Simulation summary

## In₂BaAs₂ in P2/m, at 600 K
r²SCAN+rVV10 results
median free path (heat carriers): 18 nm
median speed (heat carriers): 1.8 km/s
median lifetime (heat carriers): 10 ps

## ZrSi₂O₆ in C2/c, conduction-band electrons
HSE06+SOC results
remark: The electrons are so heavy that they may hop rather than move in bands, which the calculation assumes
Seebeck coefficient at 300 K (doping 1e+18 per cm³): -774 μV/K
Seebeck coefficient at 300 K (doping 1e+19 per cm³): -576 μV/K
Seebeck coefficient at 300 K (doping 1e+20 per cm³): -377 μV/K
Seebeck coefficient at 300 K (doping 1e+21 per cm³): -178 μV/K

## ZnY₂O₄ in C2/m
DFT (r2SCAN) results
mean longitudinal polar phonon: 59 meV

## Zn₂Cu₂Ca₃P₄ in P3̄m1, at 300 K
DFT (r2SCAN) results
lattice thermal conductivity within one 100 nm grain (a): 4.9 W/(m K)
lattice thermal conductivity within one 100 nm grain (b): 4.9 W/(m K)
lattice thermal conductivity within one 100 nm grain (c): 2.0 W/(m K)